First-principles data

Q: What does HSE give for trigonal Mg6SSeTe4 (P3m1) (+2.25% shear strain between [0001] and [11-20])?
A: The theoretical band gap is 2.65 eV.

Q: What does rMS-RPBEl give for rhombohedral zirconium niobium nitride (Zr4NbN5) (R-3m)?
A: The theoretical band gap is 0.00 eV.

Task: estimate the HSE12s result for hexagonal zinc aluminum boride (ZnAl2B6) (P6/mmm) (P6/mmm order with 42% unlike pairs).
Answer: theoretical band gap 0.00 eV

Q: What does HSE give for tetragonal intermetallic Y2Hg2In (P4/mbm)?
A: The theoretical band gap is 0.00 eV.

Task: estimate the r²SCAN result for ZrAl3-type InPd3 (I4/mmm) (+1.5% uniaxial strain along [001], other dimensions held).
Answer: theoretical band gap 0.00 eV

Task: estimate the GGA-PBEsol result for trigonal barium strontium mercury phosphide (BaSrHg2P2) (P-3m1).
Answer: theoretical band gap 0.00 eV

Task: estimate the HSE12 result for tetragonal In8As7Sb (P-4m2).
Answer: theoretical band gap 0.56 eV

Experimentally, unstrained MgSiO3 (enstatite, Pbca) has a band gap of 8.8 eV (300 K, normal-incidence specular reflectance).
Q: What does DD-RSH-CAM give for akimotoite (MgSiO3) (R-3) (-4.5% uniaxial strain along [1-100])?
A: The theoretical band gap is 10.43 eV.